DFT results

Formula & Symmetry & System & Functional & Remark & Result \\
\hline
ScAlCO & R-3m & at 300 K & r²SCAN & - & cubic forces at classical thermal displacements percent of harmonic 14; four phonon percent of heat carrying phonons scattering 5; tunnelling percent of conductivity 2 \\
CuGa2AsTe2 & I-4m2 & - & r2SCAN + spin-orbit coupling & The undoped crystal's own electrons and holes change the coefficient by 10 μV/K or more up to 10¹⁹ per cm³ at 600 K and up to 10¹⁹ at 900 K, and the second set's often at heavier doping and lower temperature too. Those values, of which some even have their sign reversed, hang on the gap, and on giving electrons and holes the same relaxation time. r2SCAN usually makes a gap too narrow. HSE06 gives these bands a gap of 0.77 eV & undoped Seebeck coefficient (300 K) -360 μV/K; undoped Seebeck coefficient (600 K) -230 μV/K; undoped Seebeck coefficient (900 K) -184 μV/K \\
LaWN3 & R3c & electrons & r2SCAN + spin-orbit coupling & The undoped crystal's own electrons and holes change the coefficient by 10 μV/K or more up to 10¹⁸ per cm³ at 900 K, and the second set's often at heavier doping and lower temperature too. Those values hang on the gap, and on giving electrons and holes the same relaxation time. r2SCAN usually makes a gap too narrow. HSE06 gives these bands a gap of 1.91 eV & Seebeck coefficient at 900 K (doping 1e+18 per cm³) -738 μV/K; Seebeck coefficient at 900 K (doping 1e+19 per cm³) -555 μV/K; Seebeck coefficient at 900 K (doping 1e+20 per cm³) -358 μV/K; Seebeck coefficient at 900 K (doping 1e+21 per cm³) -165 μV/K \\
Ba2Si (dibarium silicide) & Pnma & 600 K & r²SCAN & - & cubic forces at classical thermal displacements percent of harmonic 29; four phonon percent of heat carrying phonons scattering 18; tunnelling percent of conductivity 24 \\
Na3PaF8 & I4/mmm & holes & r2SCAN + spin-orbit coupling & - & Seebeck coefficient at 600 K (doping 1e+18 per cm³) 819 μV/K; Seebeck coefficient at 600 K (doping 1e+19 per cm³) 620 μV/K; Seebeck coefficient at 600 K (doping 1e+20 per cm³) 423 μV/K; Seebeck coefficient at 600 K (doping 1e+21 per cm³) 230 μV/K \\
La2O2(CO3) & Ama2 & holes & r2SCAN + spin-orbit coupling & - & Seebeck coefficient at 300 K (doping 1e+18 per cm³) 676 μV/K; Seebeck coefficient at 300 K (doping 1e+19 per cm³) 478 μV/K; Seebeck coefficient at 300 K (doping 1e+20 per cm³) 282 μV/K; Seebeck coefficient at 300 K (doping 1e+21 per cm³) 104 μV/K \\
TiPtSi & Pnma & - & r²SCAN & without LO-TO splitting & highest zone-center phonon 449 cm-1 \\
SrHCl (strontium hydride chloride) & P4/nmm & - & r²SCAN & - & highest phonon frequency 1075 cm-1; highest longitudinal phonon frequency at gamma 1075 cm-1; mean phonon frequency 382 cm-1; Debye temperature of the mean phonon frequency 733 K; widest phonon gap 557 cm-1; zero point energy 71.1 meV/atom \\
ScRuSbO6 & P4_2nm & - & r2SCAN and HSE06 & - & static dielectric constant 17.8 \\
V2P (divanadium phosphide) & Pnma & - & r²SCAN & - & percent change of axes for 1 percent of volume (a) 0.31; percent change of axes for 1 percent of volume (b) 0.39; percent change of axes for 1 percent of volume (c) 0.30 \\
Y3In3TiS8 & R-3m & hole-type charge carriers & HSE06 + spin-orbit coupling & - & highest power factor over relaxation time (with a coefficient of at least 100 microvolt per K, 900 K) 14 ×10¹⁰ W/(m K² s) \\
PtP2 (platinum diphosphide) & Pnnm & 300 K & r²SCAN & - & median free path (heat carriers) 270 nm; median speed (heat carriers) 3.1 km/s; median lifetime (heat carriers) 76 ps \\
Fe4CoB2P & I4/mcm & - & r²SCAN & has imaginary modes & most imaginary phonon frequency -47 cm-1; highest phonon frequency 643 cm-1 \\
1T-zirconium disulfide & - & - & r2SCAN+rVV10 & - & vibrational free energy (50 K) 40 meV/atom; vibrational free energy (100 K) 38 meV/atom; vibrational free energy (200 K) 23 meV/atom; vibrational free energy (298 K) -2 meV/atom; vibrational free energy (600 K) -118 meV/atom; vibrational free energy (1000 K) -331 meV/atom \\
ordered Mg0.5Zn0.5O & Pna2_1 & - & r²SCAN & - & Frohlich mass (hole) 2.9 m_e; Frohlich mass (electron) 0.32 m_e \\
YCu2 & Imma & - & r²SCAN & - & resistivity at 300 K 31.0 μΩ cm \\
Cu2Cr3SnS8 & R-3m & at 300 K & r²SCAN & - & frequency below which heat is carried (50%) 40 cm-1; frequency below which heat is carried (90%) 96 cm-1 \\
TiFeAs & P-62m & - & r²SCAN & without LO-TO splitting & highest zone-center phonon 305 cm-1 \\
Ca3Lu4O9 & R3 & 300 K & r²SCAN & - & lattice thermal conductivity 3.5 W/(m K); isotopically pure lattice thermal conductivity 3.5 W/(m K); lattice thermal conductivity in 100 nm grains 2.3 W/(m K); lattice thermal diffusivity 1.4 mm²/s; isochoric heat capacity 2.39 MJ/(m³ K); heat capacity weighted anharmonic linewidth percent of frequency 3.2 \\
InAl4S7 & Pmn2_1 & 300 K & r²SCAN & - & lattice thermal conductivity within one 100 nm grain (a) 1.3 W/(m K); lattice thermal conductivity within one 100 nm grain (b) 1.9 W/(m K); lattice thermal conductivity within one 100 nm grain (c) 2.4 W/(m K) \\
Li2TaO3 & C2/m & - & HSE06 + spin-orbit coupling & - & undoped carriers of each sign (900 K) 5.1e+16 per cm³ \\
KYS2 & R-3m & n-type conduction & HSE06 + spin-orbit coupling & - & highest power factor over relaxation time (300 K) 12 ×10¹⁰ W/(m K² s); highest power factor over relaxation time (600 K) 34 ×10¹⁰ W/(m K² s); highest power factor over relaxation time (900 K) 62 ×10¹⁰ W/(m K² s) \\
half-Heusler LuNiBi & - & 600 K & r²SCAN & - & median free path (heat carriers) 23 nm; median speed (heat carriers) 2.1 km/s; median lifetime (heat carriers) 8.6 ps \\
BaAl2(P2O7)2 & P-1 & - & r²SCAN & - & mean phonon frequency (Ba) 92 cm-1; mean phonon frequency (Al) 413 cm-1; mean phonon frequency (P) 661 cm-1; mean phonon frequency (O) 549 cm-1 \\